Simulation summary

Task: estimate the PET-OMat-S (machine-learned potential) result for monoclinic O8 P2 Sr1 Ta1 [C2/m].
Answer: bulk modulus 69 GPa

Task: estimate the DFT-PBEsol result for orthorhombic Al1 Co4 Ga2 Ge1 [Pmmm].
Answer: bulk modulus 195 GPa

Q: What does DFT-PBEsol give for triclinic As2 Cd2 Ge2 P2 Pb1 Sn1 [P1]?
A: The bulk modulus is 55 GPa.

Task: estimate the DFT-PBEsol result for rhombohedral Ca2 Pd1 Pt3 [R3̄m].
Answer: bulk modulus 141 GPa

Q: What does MACE-MPA-0 (machine-learned potential) give for hexagonal In3 Mg3 Ni2 Ru1 [P6̄2m]?
A: The bulk modulus is 71 GPa.

Q: What does DFT-HSE06 give for RhZn2Al [I-4m2]?
A: The bulk modulus is 144 GPa.

Q: What does DFT-PBEsol give for tetragonal Al2 Au2 Y1 [I4/mmm]?
A: The bulk modulus is 112 GPa.

Q: What does MACE-MPA-0 (machine-learned potential) give for triclinic Al1 Br3 Cl3 Rb1 [P1]?
A: The bulk modulus is 7 GPa.

Q: What does PET-OMAD-S (machine-learned potential) give for In4PAsBi2 [P-42m]?
A: The bulk modulus is 45 GPa.

Q: What does DFT-PBEsol give for Ca3Al4Ga2 [P-62m]?
A: The bulk modulus is 56 GPa.

Task: estimate the DFT-HSE06 result for tetragonal Ba4 Hg1 [I4/m].
Answer: bulk modulus 11 GPa

Q: What does PET-MAD-S 1.6 (machine-learned potential) give for tetragonal La1 Si4 Sr1 [I4̄m2]?
A: The bulk modulus is 61 GPa.

Q: What does SevenNet-0+D3(BJ) (machine-learned potential) give for BaSrZn2O4 [Pmn21]?
A: The bulk modulus is 96 GPa.

Q: What does PET-MAD-S 1.6 (machine-learned potential) give for Ra2YPO6 [Fm-3m]?
A: The bulk modulus is 135 GPa.

Task: estimate the DFT-PBEsol result for tetragonal Ag1 Al1 Cd2 Te4 [I4̄2m].
Answer: bulk modulus 45 GPa

Q: What does DFT-PBEsol give for trigonal Au1 Pd1 Sb2 [P3̄m1]?
A: The bulk modulus is 107 GPa.

Q: What does PET-OMAD-S (machine-learned potential) give for ScSbSe3 [P21/m]?
A: The bulk modulus is 26 GPa.

Q: What does DFT-PBEsol give for tetragonal ordered In₀.₂Ga₀.₈N [I4̄m2]?
A: The bulk modulus is 176 GPa.

Task: estimate the DFT-PBEsol result for tetragonal In1 Ti8 [I4/mmm].
Answer: bulk modulus 115 GPa

Task: estimate the DFT-PBEsol result for tetragonal Co2 Ni1 Ti1 [P4/mmm].
Answer: bulk modulus 217 GPa

Task: estimate the DFT (LDA) result for MgPd2Sb [Fm-3m].
Answer: bulk modulus 134 GPa

Task: estimate the DFT-PBEsol result for rhombohedral Ca1 O6 Sc2 Ti1 [R3̄].
Answer: bulk modulus 113 GPa

Task: estimate the DFT-PBEsol result for monoclinic Al1 Li2 S2 Se2 Y1 [C2].
Answer: bulk modulus 36 GPa

Task: estimate the DFT-PBEsol result for tetragonal Cd1 N2 Si1 [I4̄2d].
Answer: bulk modulus 189 GPa

Q: What does PET-MAD-S 1.6 (machine-learned potential) give for trigonal Al1 Ga2 In1 Sb4 [P3m1]?
A: The bulk modulus is 47 GPa.

Q: What does DFT-PBEsol give for Gd6TeO12 [R-3]?
A: The bulk modulus is 147 GPa.

Q: What does HISS+SOC give for trigonal Ba1 O8 V2 Zr1 [P3̄m1]?
A: The bulk modulus is 72 GPa.

Q: What does PET-OMat-S (machine-learned potential) give for CsMg4P3 [P4/mmm]?
A: The bulk modulus is 30 GPa.

Q: What does SevenNet-0 (machine-learned potential) give for orthorhombic Br1 Cl1 I2 K2 Mg1 [Immm]?
A: The bulk modulus is 19 GPa.

Q: What does PET-OMAD-S (machine-learned potential) give for orthorhombic Ag1 Ba1 Se3 Y1 [Cmcm]?
A: The bulk modulus is 46 GPa.

Task: estimate the DFT-PBEsol result for cubic C1 Sn1 Ti3 [Pm3̄m].
Answer: bulk modulus 162 GPa

Q: What does PET-OMAD-S (machine-learned potential) give for monoclinic Al2 In1 Zn4 [C2/m] (remark: doubtful)?
A: The bulk modulus is 68 GPa.